Ta₂Ru₂PtCo₃ (C2/m, No. 12) | WC | density of electronic states g(E) within roughly 0.2 eV on either side of the Fermi level 0.956 states/eV per atom
TaSiC2 (R3m) | r²SCAN | density of electronic states g(E) within roughly 0.2 eV on either side of the Fermi level 0.358 states/eV per atom | Fermi-surface average of vF 3.812 10⁵ m/s | modulus of rigidity (Hill average) 105.3 GPa | E_VRH 270.7 GPa | C11 417.7 GPa | C12 117.2 GPa